Relaxed structures from a DFT study of these cases:
- interstitial P in IrSi (Pnma)
- a neutral Ir vacancy in IrSi (Pnma)
- P trapped at a vacancy of Ir in IrSi (Pnma)
- a neutral Si vacancy in IrSi (Pnma)
- P trapped at a vacancy of Si in IrSi (Pnma)
- P migration by the interstitial mechanism in IrSi (Pnma); at rest P takes a site of Si and pushes that atom out

They can include metastable forms, forms that only their symmetry keeps from distorting, and reference structures, such as a clean host or a free molecule. Many lattices were held, and may come from another functional. Learned potentials proposed many of the starting structures, and made any amorphous part.

A supercell (48 Ir, 1 P and 48 Si atoms), relaxed in r2SCAN:
97
Lattice="0 9.7849 6.2728 0 -9.7849 6.2728 11.097 0 6.2728" pbc="T T T"
Ir 0.005 0.834 1.295
Si 1.046 -2.483 3.503
Si 1.04 4.085 3.542
Si 0.985 0.801 3.615
Ir 2.792 -4.067 4.39
Ir 2.758 -0.87 4.449
Ir 2.738 2.51 4.455
Ir 5.543 -0.611 5.024
Ir 5.499 2.547 4.993
Si 3.743 -5.713 5.884
Si 3.831 -2.459 5.853
Si 3.689 0.836 5.886
Si 9.374 0.849 5.869
Si 3.742 4.108 5.904
Si 1.798 -4.084 6.634
Si 7.294 2.4 6.621
Si 1.766 -7.337 6.668
Si 1.724 -0.858 6.699
Si 7.305 -0.771 6.719
Si 1.754 2.455 6.711
Si 1.797 5.734 6.693
Ir 5.541 -5.788 7.543
Ir 5.572 -2.399 7.505
Ir 5.545 3.992 7.54
Ir 0.034 -5.749 7.564
Ir 0.029 -2.57 7.577
Ir 5.505 0.838 7.554
Ir 0.016 4.104 7.56
Ir 0.044 7.331 7.56
Ir 2.779 -5.701 8.12
Ir 2.801 -2.472 8.111
Ir 8.337 -2.403 8.136
Ir 2.716 0.785 8.146
Ir 8.321 0.87 8.125
Ir 8.352 3.956 8.108
Ir 2.789 4.085 8.123
Ir 2.885 7.373 8.125
Ir 2.744 -8.948 8.152
Si 4.545 -4.072 8.945
Si 4.611 5.723 8.939
Si 4.459 -7.291 9.045
Si 10.088 -4.077 8.991
Si 4.497 -0.818 8.969
Si 10.12 -0.817 8.999
Si 4.492 2.422 9.011
Si 10.126 2.434 9.039
Si 4.495 9.125 9.084
Si 6.535 -5.716 9.742
Si 6.563 4.037 9.747
Si 6.487 -8.788 9.822
Si 1.033 -2.51 9.796
Si 6.562 -2.489 9.781
Si 6.52 0.824 9.778
Si 1.017 4.111 9.778
Si 1.001 0.824 9.89
Si 6.38 7.316 10.12
Ir 8.29 -4.218 10.606
Ir 8.309 -7.325 10.671
Ir 2.772 -4.056 10.699
Ir 2.748 -0.906 10.706
Ir 8.326 -0.815 10.682
Ir 2.743 2.497 10.689
Ir 8.318 2.469 10.671
Ir 8.296 5.72 10.713
Ir 8.322 8.97 10.719
Ir 5.509 -4.102 11.244
Ir 5.502 -0.875 11.179
Ir 5.511 2.468 11.209
Ir 11.089 -7.254 11.265
Ir 11.091 -4.084 11.253
Ir 11.081 -0.937 11.273
Ir 11.093 2.518 11.283
Ir 5.53 5.513 11.296
Ir 11.092 5.701 11.291
Si 9.307 -2.533 12.042
Si 9.426 0.837 12.045
Si 3.714 0.818 12.099
Si 9.329 4.08 12.143
Si 9.355 -5.73 12.152
Si 3.836 -2.457 12.187
Si 9.323 7.314 12.176
Si 7.209 -0.486 12.686
Si 7.215 -4.303 12.823
Si 7.278 2.528 12.822
Si 1.78 -0.816 12.957
Si 7.31 5.697 12.99
Ir 5.493 0.935 13.789
Ir 11.043 0.848 13.851
Ir 5.747 -2.131 13.987
Ir 8.488 -3.038 14.228
Ir 8.27 0.994 14.343
Ir 8.331 3.982 14.36
P 7.759 -1.139 14.827
Si 10.284 -0.849 15.29
Si 10.131 2.491 15.299
Si 10.167 -4.218 15.367
Ir 11.086 -0.904 17.547

A supercell (48 Ir, 1 P and 48 Si atoms), relaxed in r2SCAN:
97
Lattice="0 9.7849 6.2728 0 -9.7849 6.2728 11.097 0 6.2728" pbc="T T T"
Ir 0.012 0.868 1.344
Si 1.028 4.066 3.54
Si 0.998 -2.469 3.567
Si 1.001 0.839 3.57
Ir 2.761 -4.085 4.432
Ir 2.732 -0.82 4.423
Ir 2.762 2.457 4.432
Ir 5.535 -0.816 4.952
Ir 5.543 2.365 4.981
Si 3.805 -5.68 5.885
Si 3.77 -2.451 5.877
Si 3.768 0.818 5.873
Si 9.36 0.816 5.912
Si 3.804 4.053 5.884
Si 1.79 -7.301 6.674
Si 1.791 -4.122 6.654
Si 1.867 -0.815 6.737
Si 7.282 -0.814 6.655
Si 7.304 2.424 6.7
Si 1.793 2.493 6.655
Si 1.788 5.673 6.673
Ir 5.556 -5.726 7.547
Ir 5.539 -2.431 7.548
Ir 5.537 0.802 7.548
Ir 5.556 4.096 7.545
Ir 0.02 -5.668 7.593
Ir 0.019 4.038 7.594
Ir 0.012 7.29 7.615
Ir 0.035 -2.642 7.71
Ir 0.035 1.01 7.705
Ir 2.787 -8.882 8.144
Ir 2.802 -5.706 8.136
Ir 2.775 -2.53 8.141
Ir 8.317 -2.399 8.123
Ir 8.316 0.775 8.121
Ir 2.774 0.9 8.141
Ir 2.801 4.078 8.135
Ir 8.314 4.119 8.095
Ir 2.786 7.253 8.143
Si 4.548 -7.35 9.014
Si 4.565 -4.086 9.002
Si 10.071 -4.105 9.001
Si 4.5 -0.815 8.986
Si 10.1 -0.813 8.972
Si 4.564 2.458 9.001
Si 10.074 2.475 9.005
Si 4.547 5.719 9.015
Si 4.508 8.969 8.971
Si 6.575 -8.999 9.749
Si 6.577 7.367 9.75
Si 6.499 -5.776 9.789
Si 6.54 -2.462 9.794
Si 6.537 0.834 9.793
Si 1.026 4.09 9.813
Si 6.501 4.145 9.789
Si 1.079 -2.502 9.944
Si 1.083 0.873 9.941
Ir 8.281 -4.319 10.604
Ir 8.311 -0.808 10.616
Ir 8.282 2.685 10.607
Ir 8.306 -7.411 10.686
Ir 2.78 -4.137 10.704
Ir 2.778 -0.817 10.721
Ir 2.78 2.513 10.704
Ir 8.306 5.779 10.687
Ir 8.352 8.971 10.655
Ir 5.541 -4.099 11.236
Ir 5.523 -0.814 11.21
Ir 5.54 2.472 11.237
Ir 11.093 -7.267 11.326
Ir 11.066 -4.096 11.29
Ir 11.068 2.468 11.292
Ir 11.091 5.635 11.327
Ir 5.544 5.787 11.255
Ir 0.056 -0.81 11.422
Ir 11.058 -0.816 11.367
Si 9.191 -2.617 11.874
Si 9.198 0.991 11.886
Si 3.775 -2.479 12.139
Si 3.773 0.85 12.137
Si 9.323 -5.766 12.187
Si 9.322 4.134 12.189
Si 9.36 7.34 12.184
Si 7.296 -4.122 12.888
Si 7.21 -0.815 12.853
Si 7.295 2.487 12.891
Si 7.307 5.732 12.977
Si 1.848 -0.814 13.05
P 9.93 -0.819 13.38
Ir 5.564 -2.453 13.806
Ir 5.564 0.821 13.805
Ir 8.375 -2.434 14.213
Ir 8.376 0.798 14.219
Ir 8.313 4.032 14.368
Si 10.069 -4.173 15.384
Si 10.07 2.542 15.383
Si 10.31 -0.812 15.577

A supercell (48 Ir, 1 P and 48 Si atoms), relaxed in r2SCAN:
97
Lattice="0 9.7849 6.2728 0 -9.7849 6.2728 11.097 0 6.2728" pbc="T T T"
Si 1.026 0.826 3.539
Si 1.037 4.011 3.46
Si 1.008 -2.44 3.578
Ir 2.743 -4.104 4.408
Ir 2.774 2.462 4.399
Ir 2.908 -0.813 4.454
Ir 5.758 -1.061 5.04
Ir 0.079 -0.784 4.998
Ir 5.542 2.498 4.965
Si 3.805 0.854 5.844
Si 3.746 -5.696 5.893
Si 3.716 -2.485 5.89
Si 9.314 0.884 5.948
Si 3.763 4.078 5.878
Si 1.786 2.471 6.609
Si 7.321 2.525 6.624
Si 1.776 -7.343 6.65
Si 1.748 -4.095 6.682
Si 1.785 -0.794 6.729
Si 1.763 5.691 6.688
Si 6.887 -0.688 7.34
Ir 0.012 -5.753 7.531
Ir 0.02 0.945 7.489
Ir 5.52 1.105 7.533
Ir 5.547 4.083 7.541
Ir 5.531 -5.735 7.563
Ir 5.475 -2.62 7.579
Ir 11.092 0.905 7.582
Ir 0.008 4.03 7.562
Ir 8.225 -2.5 7.991
Ir 2.784 -8.928 8.132
Ir 2.782 -5.735 8.115
Ir 2.729 -2.484 8.136
Ir 2.803 0.904 8.087
Ir 2.772 4.051 8.123
Ir 8.336 4.127 8.122
Ir 2.717 7.365 8.103
Ir 8.298 0.994 8.181
Si 4.533 -0.778 8.915
Si 4.536 8.958 8.949
Si 4.555 -7.359 9.031
Si 10.104 -4.093 8.981
Si 10.095 -0.775 8.979
Si 4.465 5.696 8.97
Si 4.49 -4.146 9.068
Si 4.516 2.542 9.092
Si 10.101 2.478 9.053
Si 6.479 7.209 9.643
Si 1.064 0.937 9.685
Si 6.536 -8.986 9.846
Si 6.55 -5.711 9.798
Si 6.549 -2.509 9.801
Si 0.992 4.084 9.785
Si 6.548 4.082 9.764
Si 1.003 -2.412 9.913
Si 6.554 0.872 9.908
Ir 8.317 -4.052 10.633
Ir 8.316 -7.334 10.701
Ir 2.731 -4.115 10.706
Ir 8.38 -0.901 10.674
Ir 2.827 -0.722 10.673
Ir 2.765 2.475 10.703
Ir 8.305 2.511 10.695
Ir 8.263 5.725 10.759
Ir 5.606 -0.863 11.198
Ir 0.092 -0.5 11.248
Ir 11.088 2.473 11.245
Ir 5.505 5.657 11.227
Ir 11.095 -7.323 11.251
Ir 5.519 -4.11 11.257
Ir 11.087 -4.11 11.267
Ir 5.528 2.551 11.288
Ir 11.071 5.475 11.264
Si 9.99 7.422 11.761
P 7.721 7.63 11.967
Si 9.334 -5.687 12.121
Si 9.374 -2.468 12.144
Si 3.731 -2.421 12.076
Si 3.825 0.844 12.139
Si 9.308 0.808 12.087
Si 9.312 4.041 12.197
Si 7.298 -4.1 12.877
Si 1.796 -0.749 12.943
Si 7.305 2.416 12.908
Si 7.339 -0.856 12.963
Si 7.263 5.475 13.013
Ir 5.497 -2.491 13.765
Ir 5.55 0.83 13.84
Ir 11.071 -2.516 13.889
Ir 11.048 7.344 13.859
Ir 8.319 0.858 14.346
Ir 8.306 -2.589 14.392
Ir 8.339 3.957 14.438
Si 10.153 -0.74 15.138
Si 10.101 -4.134 15.294
Si 10.092 2.44 15.309
Ir 8.48 -0.571 16.824

A supercell (48 Ir, 1 P and 48 Si atoms), relaxed in r2SCAN:
97
Lattice="0 9.7849 6.2728 0 -9.7849 6.2728 11.097 0 6.2728" pbc="T T T"
Si 1.064 -2.447 3.519
Si 1.022 3.991 3.452
Si 0.992 0.762 3.57
Ir 2.793 -4.11 4.407
Ir 2.794 -0.784 4.407
Ir 2.777 2.445 4.412
Ir 5.569 -0.757 4.977
Ir 5.55 2.44 4.987
Ir 0.014 -3.968 5.051
Ir 0.014 -0.924 5.051
Si 3.771 -2.447 5.834
Si 3.777 -5.719 5.877
Si 3.778 0.826 5.877
Si 9.299 0.831 5.867
Si 3.82 4.02 5.924
Si 1.794 -7.412 6.608
Si 7.324 2.409 6.635
Si 1.793 2.518 6.608
Si 1.78 5.681 6.644
Si 1.771 -4.108 6.705
Si 7.254 -4.084 6.722
Si 1.771 -0.785 6.705
Si 7.254 -0.81 6.723
Ir 0.024 -5.974 7.438
Ir 0.024 1.08 7.438
Ir 11.091 0.732 7.538
Ir 5.553 -5.757 7.552
Ir 5.488 -2.448 7.569
Ir 5.554 0.865 7.552
Ir 5.573 4.02 7.565
Ir 2.744 7.338 8.043
Ir 2.781 -8.962 8.134
Ir 2.778 -5.802 8.088
Ir 2.731 -2.447 8.1
Ir 8.319 0.802 8.136
Ir 2.779 0.908 8.088
Ir 8.326 3.976 8.143
Ir 2.781 4.068 8.134
Ir 8.252 -2.448 8.213
Si 4.553 -7.344 9.038
Si 4.544 -4.127 8.989
Si 4.544 -0.767 8.989
Si 10.08 2.337 9.022
Si 4.553 2.451 9.038
Si 4.54 5.684 8.974
Si 4.541 8.992 8.973
Si 10.068 -4.05 9.056
Si 10.068 -0.844 9.055
Si 1.022 0.9 9.725
Si 6.561 -8.949 9.802
Si 6.562 -5.719 9.805
Si 6.562 0.825 9.805
Si 0.992 4.13 9.844
Si 6.561 4.056 9.802
Si 6.434 7.338 9.815
Si 6.47 -2.447 9.881
Si 1.408 -2.447 10.027
Ir 8.317 -7.317 10.697
Ir 2.779 -4.282 10.658
Ir 2.78 -0.612 10.658
Ir 2.777 2.446 10.685
Ir 8.317 2.424 10.697
Ir 8.354 5.753 10.729
Ir 8.354 8.923 10.729
Ir 8.32 -4.026 10.752
Ir 8.32 -0.868 10.752
Ir 11.092 -7.369 11.204
Ir 11.092 2.474 11.204
Ir 5.568 5.649 11.25
Ir 11.095 5.646 11.152
Ir 5.539 -4.157 11.272
Ir 5.54 -0.736 11.272
Ir 5.55 2.452 11.26
Si 3.764 -2.447 12.013
Si 9.329 -5.704 12.109
Si 9.328 0.811 12.109
Si 9.3 4.061 12.14
Si 9.322 -2.447 12.228
Si 3.821 0.871 12.197
Si 9.186 7.338 12.339
Si 1.78 -0.79 12.917
Si 7.324 2.484 12.908
Si 7.3 -4.106 12.996
Si 7.3 -0.788 12.996
Ir 5.502 -2.448 13.812
Ir 5.573 0.873 13.838
Ir 11.091 4.16 13.81
Ir 11.06 7.338 13.801
Ir 10.978 -2.447 14.023
Ir 8.249 -2.447 14.442
Ir 8.326 0.916 14.416
Ir 8.319 4.09 14.409
Si 10.12 -4.428 15.078
Si 10.12 -0.465 15.079
Si 10.08 2.555 15.295
P 10.026 -2.447 16.219
Ir 11.095 -0.754 17.425

A supercell (48 Ir, 1 P and 48 Si atoms), relaxed in r2SCAN:
97
Lattice="0 9.7849 6.2728 0 -9.7849 6.2728 11.097 0 6.2728" pbc="T T T"
Ir 0.038 0.919 1.288
Si 1.044 0.851 3.527
Si 1.004 4.118 3.517
Si 1.02 -2.465 3.553
Ir 2.732 -4.097 4.445
Ir 2.774 -0.858 4.404
Ir 2.759 2.473 4.428
Ir 5.56 -0.778 4.942
Ir 5.517 2.438 4.987
Ir 0.023 2.488 4.981
Si 3.776 0.8 5.842
Si 3.756 -5.692 5.911
Si 3.802 -2.471 5.86
Si 9.357 0.844 5.925
Si 3.759 4.076 5.893
Si 7.289 2.454 6.643
Si 1.796 -7.306 6.666
Si 1.7 -4.077 6.663
Si 1.835 -0.831 6.664
Si 7.298 -0.795 6.726
Si 1.815 2.423 6.665
Si 1.734 5.688 6.672
Ir 5.545 0.866 7.546
Ir 0.024 3.928 7.521
Ir 0.011 -5.707 7.553
Ir 5.548 -5.738 7.56
Ir 5.56 -2.495 7.558
Ir 0.054 0.825 7.61
Ir 5.552 4.07 7.554
Ir 2.803 -8.926 8.118
Ir 2.769 -5.669 8.13
Ir 2.743 -2.5 8.106
Ir 2.798 0.814 8.13
Ir 8.322 0.9 8.132
Ir 2.776 4.071 8.123
Ir 8.339 4.05 8.122
Ir 2.754 7.264 8.123
Ir 8.331 -2.424 8.266
Si 10.12 -4.181 8.828
Si 10.092 -0.671 8.936
Si 4.552 8.933 8.899
Si 4.487 -7.297 9.048
Si 4.537 -4.101 9.016
Si 4.552 -0.823 8.959
Si 4.53 2.46 9.018
Si 10.111 2.494 9.032
Si 4.493 5.609 9.107
Si 6.502 -5.795 9.74
Si 6.54 -8.956 9.774
Si 6.499 0.872 9.793
Si 1.009 4.026 9.753
Si 6.556 4.085 9.78
Si 6.51 -2.489 9.875
Si 1.028 -2.437 9.854
Si 1.086 0.822 9.873
Si 6.516 7.278 9.881
Ir 8.272 -4.423 10.626
Ir 8.295 -7.423 10.652
Ir 2.757 -4.101 10.691
Si 9.454 -2.514 10.667
Ir 2.824 -0.868 10.703
Ir 8.34 -0.522 10.744
Ir 2.763 2.507 10.69
Ir 8.303 2.518 10.671
Ir 8.323 5.704 10.731
Ir 8.332 9.071 10.734
Ir 5.532 -4.196 11.236
Ir 11.052 -4.214 11.193
Ir 5.578 -0.78 11.239
Ir 5.527 2.506 11.249
Ir 11.094 -7.321 11.275
Ir 0.049 -0.789 11.334
Ir 11.076 -0.746 11.255
Ir 5.534 5.618 11.308
Ir 11.088 5.708 11.272
Si 3.787 -2.509 12.144
Si 3.762 0.842 12.111
Si 9.345 -5.792 12.187
Si 9.413 1.098 12.16
Si 9.333 4.107 12.159
Si 9.325 7.373 12.154
Si 7.348 -4.152 12.856
P 9.141 -1.209 12.909
Si 7.324 2.444 12.915
Si 1.83 -0.827 12.994
Si 7.344 5.711 12.992
Si 6.803 -0.896 13.249
Ir 5.504 -2.729 13.828
Ir 5.566 1.003 13.806
Ir 11.025 -2.246 13.885
Ir 11.072 7.408 13.853
Ir 8.393 0.664 14.309
Ir 8.233 -2.643 14.45
Ir 8.332 4.013 14.358
Si 10.117 -4.049 15.265
Si 10.101 2.417 15.319
Si 10.159 -0.728 15.461

A supercell (47 Ir, 1 P and 48 Si atoms), relaxed in r2SCAN:
96
Lattice="0 9.7849 6.2728 0 -9.7849 6.2728 11.097 0 6.2728" pbc="T T T"
Si 1.018 -2.456 3.52
Si 1.169 0.815 3.547
Si 1.018 4.085 3.52
Ir 2.762 -4.09 4.441
Ir 2.803 -0.868 4.422
Ir 2.803 2.498 4.422
Ir 0.009 -0.755 4.889
Ir 0.009 2.385 4.889
Ir 0.005 -4.034 4.994
Ir 5.557 -0.909 4.989
Ir 5.557 2.538 4.989
Ir 0.005 5.664 4.994
Si 9.103 0.815 5.692
Si 3.803 0.815 5.826
Si 3.769 -5.719 5.882
Si 3.778 -2.467 5.9
Si 3.778 4.096 5.9
Si 1.766 -0.803 6.64
Si 1.766 2.433 6.64
Si 1.795 -7.323 6.718
Si 1.79 -4.04 6.678
Si 7.288 -0.891 6.702
Si 7.288 2.521 6.702
Si 1.79 5.67 6.678
Ir 5.56 -5.678 7.547
Ir 0.04 -5.559 7.532
Ir 0.04 7.189 7.532
Ir 5.557 -2.492 7.56
Ir 0.014 -2.371 7.588
Ir 5.503 0.815 7.552
P 10.571 0.815 7.578
Ir 0.014 4 7.588
Ir 5.557 4.121 7.56
Ir 8.232 0.815 8.044
Ir 2.795 -8.97 8.132
Ir 2.797 -5.675 8.138
Ir 8.343 -2.545 8.127
Ir 2.776 -2.413 8.144
Ir 2.751 0.815 8.1
Ir 2.776 4.043 8.144
Ir 8.343 4.175 8.127
Ir 2.797 7.305 8.137
Si 4.577 -7.318 9.008
Si 4.518 -4.072 9.024
Si 10.108 -4.139 9.046
Si 10.07 -0.953 8.956
Si 4.533 -0.82 8.998
Si 4.533 2.449 8.998
Si 10.07 2.583 8.956
Si 4.518 5.702 9.024
Si 4.577 8.948 9.008
Si 6.548 -5.659 9.773
Si 6.555 -2.45 9.791
Si 1.01 0.815 9.809
Si 6.531 0.815 9.815
Si 6.555 4.08 9.791
Si 6.548 7.288 9.773
Si 6.558 -8.97 9.882
Si 0.997 -2.4 9.885
Si 0.997 4.03 9.884
Ir 8.316 -7.163 10.697
Ir 2.762 -4.066 10.714
Ir 8.318 -4.07 10.695
Ir 8.318 -0.857 10.68
Ir 2.754 -0.789 10.709
Ir 2.754 2.42 10.708
Ir 8.318 2.487 10.68
Ir 8.318 5.699 10.695
Ir 8.316 8.793 10.697
Ir 5.53 -4.062 11.25
Ir 5.53 5.691 11.25
Ir 5.543 -0.84 11.254
Ir 5.543 2.471 11.254
Ir 11.075 -7.436 11.378
Si 9.307 0.815 12.118
Si 9.375 -5.651 12.175
Si 3.769 -2.436 12.154
Si 9.35 -2.437 12.153
Si 3.808 0.815 12.168
Si 9.35 4.067 12.153
Si 9.376 7.281 12.175
Si 7.312 -4.047 12.906
Si 7.315 -0.818 12.947
Si 7.315 2.448 12.947
Si 7.312 5.677 12.906
Si 1.795 -0.831 12.991
Ir 5.56 -2.477 13.819
Ir 5.571 0.815 13.845
Ir 11.077 0.815 13.826
Ir 8.336 -2.463 14.381
Ir 8.312 0.815 14.435
Ir 8.336 4.092 14.381
Si 10.109 -4.016 15.318
Si 10.059 -0.791 15.315
Si 10.059 2.42 15.314
Ir 11.075 -0.718 17.651

A supercell (47 Ir, 1 P and 48 Si atoms), relaxed in r2SCAN:
96
Lattice="0 9.7849 6.2728 0 -9.7849 6.2728 11.097 0 6.2728" pbc="T T T"
P 0.421 0.795 0.999
Si 0.964 -2.439 3.481
Si 0.969 4.059 3.479
Si 1.401 0.813 3.764
Ir 2.747 -4.059 4.443
Ir 2.789 -1.023 4.381
Ir 2.79 2.644 4.38
Ir 5.534 -0.92 4.971
Ir 5.533 2.541 4.971
Ir 0.003 -7.539 5.143
Si 3.774 0.809 5.731
Si 3.809 -5.63 5.889
Si 3.799 -2.504 5.948
Si 9.19 0.812 5.925
Si 3.797 4.124 5.949
Si 1.756 -0.838 6.634
Si 1.762 2.453 6.642
Si 1.906 -7.178 6.662
Si 1.71 -4.013 6.66
Si 7.265 -0.82 6.678
Si 7.261 2.443 6.677
Si 1.71 5.634 6.662
Ir 5.504 0.804 7.533
Ir 5.566 -5.627 7.561
Ir 5.569 -2.478 7.578
Ir 5.568 4.104 7.577
Ir 2.708 -8.98 8.041
Ir 2.781 -5.563 8.123
Ir 2.765 -2.447 8.148
Ir 8.339 -2.404 8.109
Ir 2.761 0.799 8.065
Ir 8.337 4.029 8.109
Ir 2.765 4.072 8.149
Ir 2.782 7.186 8.125
Ir 8.286 0.816 8.166
Si 10.038 -0.73 8.916
Si 10.028 2.368 8.928
Si 4.557 -7.286 8.966
Si 10.087 -4.1 8.976
Si 4.543 -0.837 8.999
Si 4.541 2.455 8.994
Si 4.558 8.902 8.972
Si 4.541 -4.052 9.06
Si 4.541 5.675 9.061
Si 6.483 -8.975 9.845
Si 6.582 -5.685 9.781
Si 6.593 -2.471 9.804
Si 1.104 0.809 9.803
Si 6.588 4.092 9.802
Si 6.585 7.304 9.784
Si 0.942 -2.433 9.887
Si 6.474 0.811 9.863
Si 0.943 4.049 9.888
Ir 8.312 -7.335 10.711
Ir 2.748 -4.107 10.716
Ir 8.33 -4.091 10.675
Ir 2.757 -0.927 10.686
Ir 8.3 -0.798 10.715
Ir 8.297 2.427 10.717
Ir 2.757 2.544 10.687
Ir 8.33 5.701 10.678
Ir 8.313 8.958 10.712
Ir 11.09 -0.728 11.138
Ir 11.091 2.358 11.144
Ir 5.561 -4.096 11.271
Ir 11.071 -3.987 11.254
Ir 5.522 -0.917 11.265
Ir 5.52 2.537 11.266
Ir 11.071 5.601 11.257
Ir 5.561 5.715 11.273
Ir 0.002 -0.631 11.413
Si 3.799 0.809 12.03
Si 9.357 -5.723 12.12
Si 9.311 -2.424 12.138
Si 9.312 4.043 12.148
Si 9.355 7.341 12.118
Si 3.811 -2.537 12.163
Si 9.306 0.813 12.168
Si 7.37 -4.087 12.946
Si 1.91 -0.994 12.928
Si 7.282 -0.819 12.947
Si 7.277 2.438 12.951
Si 7.37 5.708 12.951
Ir 11.091 -5.714 13.802
Ir 5.568 -2.534 13.835
Ir 5.481 0.803 13.825
Ir 11.092 7.337 13.8
Ir 11.087 -2.346 13.852
Ir 11.08 0.807 13.854
Ir 11.088 3.962 13.856
Ir 8.335 -2.414 14.391
Ir 8.271 0.808 14.417
Ir 8.335 4.031 14.392
Si 10.086 -4.064 15.252
Si 10.067 -0.779 15.345
Si 10.067 2.395 15.346

A supercell (47 Ir, 1 P and 48 Si atoms), relaxed in r2SCAN:
96
Lattice="0 9.7849 6.2728 0 -9.7849 6.2728 11.097 0 6.2728" pbc="T T T"
Si 0.016 0.818 0.874
Si 1.01 -2.483 3.508
Si 1.018 4.118 3.512
P 1.239 0.816 3.83
Ir 2.77 -4.061 4.438
Ir 2.784 -0.896 4.406
Ir 2.784 2.521 4.408
Ir 0.024 -0.811 4.9
Ir 0.029 2.447 4.909
Ir 5.55 -0.909 5.003
Ir 5.544 2.538 4.997
Si 9.144 0.817 5.699
Si 3.853 0.812 5.814
Si 3.795 -5.681 5.867
Si 3.796 -2.477 5.922
Si 3.791 4.109 5.919
Si 1.808 -7.194 6.656
Si 1.768 -4.018 6.663
Si 7.342 -0.864 6.698
Si 1.778 -0.822 6.674
Si 1.786 2.448 6.681
Si 7.328 2.496 6.674
Si 1.769 5.653 6.665
Ir 0.005 -5.652 7.534
Ir 5.546 -5.657 7.542
Ir 5.689 0.817 7.531
Ir 0 7.286 7.532
Ir 5.561 -2.465 7.589
Ir -0.001 4.017 7.566
Ir 5.559 4.088 7.586
Ir 2.384 -8.969 8.084
Ir 2.778 -5.617 8.13
Ir 8.325 -2.521 8.123
Ir 2.772 -2.423 8.14
Ir 2.831 0.807 8.104
Ir 8.654 0.845 8.101
Ir 2.772 4.059 8.141
Ir 8.328 4.114 8.119
Ir 2.777 7.254 8.13
Si 4.541 -7.275 9.005
Si 4.536 -4.051 9.037
Si 10.1 -4.129 9.019
Si 10.022 -0.96 8.998
Si 4.577 -0.806 9.005
Si 4.571 2.434 9.004
Si 10.047 2.6 9.018
Si 4.535 5.681 9.034
Si 4.545 8.905 9.008
Si 6.543 -5.662 9.772
Si 6.554 -2.435 9.834
Si 1.065 0.814 9.771
Si 6.621 0.817 9.788
Si 6.551 4.061 9.829
Si 6.545 7.293 9.774
Si 6.489 -8.97 9.876
Si 0.979 -2.416 9.861
Si 0.982 4.049 9.862
Ir 8.301 -7.201 10.681
Ir 2.77 -4.085 10.712
Ir 8.324 -4.077 10.692
Ir 2.771 -0.852 10.693
Ir 8.329 -0.815 10.7
Ir 2.769 2.48 10.692
Ir 8.33 2.452 10.705
Ir 8.323 5.697 10.686
Ir 8.304 8.829 10.687
Ir 11.082 -7.49 11.346
Ir 5.549 -4.08 11.264
Ir 11.094 -4.031 11.261
Ir 5.543 -0.767 11.273
Ir 5.54 2.398 11.272
Ir 5.549 5.708 11.261
Ir 11.094 5.662 11.263
Si 9.362 -5.669 12.143
Si 3.799 -2.471 12.143
Si 3.714 0.814 12.127
Si 9.358 7.293 12.144
Si 9.312 -2.448 12.158
Si 9.291 0.817 12.159
Si 9.317 4.078 12.163
Si 7.324 -4.064 12.926
Si 1.806 -0.959 12.927
Si 7.319 5.683 12.917
Si 7.281 -0.816 12.97
Si 7.279 2.448 12.965
Ir 5.548 -2.499 13.817
Ir 11.093 -2.387 13.837
Ir 11.084 0.815 13.813
Ir 5.374 0.816 13.888
Ir 8.319 -2.45 14.387
Ir 8.236 0.821 14.435
Ir 8.32 4.077 14.387
Si 10.098 -4.027 15.289
Si 10.058 -0.796 15.294
Si 10.061 2.427 15.295
Ir 11.081 -0.661 17.619

A supercell (48 Ir, 1 P and 47 Si atoms), relaxed in r2SCAN:
96
Lattice="0 9.7849 6.2728 0 -9.7849 6.2728 11.097 0 6.2728" pbc="T T T"
Ir 0.009 0.792 1.288
Si 1.009 -2.476 3.526
Si 1 0.781 3.548
P 0.995 4.076 3.53
Ir 2.768 -4.09 4.429
Ir 2.765 -0.853 4.427
Ir 2.766 2.503 4.417
Ir 0.014 2.471 4.941
Ir 0.016 5.68 4.941
Ir 5.539 -0.821 4.979
Ir 5.537 2.441 4.986
Si 3.769 0.82 5.843
Si 3.775 -5.709 5.891
Si 3.783 -2.455 5.884
Si 9.326 0.824 5.873
Si 3.804 4.077 5.893
Si 1.767 -7.36 6.68
Si 1.769 -4.058 6.683
Si 1.765 -0.807 6.664
Si 7.315 -0.824 6.657
Si 7.313 2.438 6.683
Si 1.769 2.453 6.663
Si 1.769 5.699 6.664
Ir 0.006 0.854 7.539
Ir 0.008 4.076 7.546
Ir 0.007 7.299 7.539
Ir 0.01 -5.71 7.604
Ir 5.542 -5.707 7.568
Ir 0.009 -2.423 7.562
Ir 5.556 -2.434 7.561
Ir 5.552 0.805 7.554
Ir 5.565 4.076 7.567
Ir 2.781 -8.995 8.139
Ir 2.76 -5.711 8.128
Ir 2.781 -2.418 8.14
Ir 8.332 -2.448 8.119
Ir 2.779 0.825 8.107
Ir 8.328 0.789 8.12
Ir 2.79 4.075 8.122
Ir 8.334 4.077 8.129
Ir 2.778 7.329 8.107
Si 4.541 -7.347 9.008
Si 4.54 -4.068 9.007
Si 10.076 -4.09 9.015
Si 4.537 -0.809 9.015
Si 10.095 -0.843 9.004
Si 4.546 2.439 9.01
Si 10.064 2.409 8.987
Si 4.546 5.714 9.01
Si 4.537 8.962 9.015
Si 6.558 -8.972 9.809
Si 6.543 -5.708 9.81
Si 1.001 -2.413 9.824
Si 6.558 -2.444 9.808
Si 1.009 0.845 9.797
Si 6.556 0.813 9.805
Si 1.016 4.077 9.794
Si 6.555 4.077 9.812
Si 6.556 7.34 9.804
Ir 8.309 -7.317 10.704
Ir 2.765 -4.136 10.69
Ir 8.309 -4.098 10.704
Ir 2.765 -0.776 10.7
Ir 8.318 -0.825 10.695
Ir 8.321 2.449 10.692
Ir 2.768 2.457 10.702
Ir 8.322 5.704 10.692
Ir 8.318 8.977 10.695
Ir 11.086 -7.307 11.267
Ir 5.537 -4.071 11.259
Ir 11.087 -4.109 11.268
Ir 11.091 -0.86 11.251
Ir 5.538 -0.812 11.252
Ir 5.542 2.447 11.261
Ir 5.542 5.706 11.26
Si 3.768 -2.451 12.116
Si 9.327 -2.456 12.146
Si 9.338 0.815 12.129
Si 9.314 4.076 12.147
Si 9.339 7.338 12.129
Si 9.332 -5.708 12.175
Si 3.785 0.824 12.158
Si 1.765 -0.823 12.938
Si 7.315 -0.808 12.93
Si 7.314 2.441 12.942
Si 7.313 5.712 12.941
Si 7.312 -4.07 12.955
Ir 5.551 -2.437 13.826
Ir 5.556 0.803 13.834
Ir 8.328 -2.421 14.392
Ir 8.331 0.816 14.392
Ir 8.32 4.077 14.391
Si 10.066 -4.041 15.259
Si 10.095 -0.789 15.277
Si 10.075 2.458 15.288
Ir 11.091 -0.77 17.524
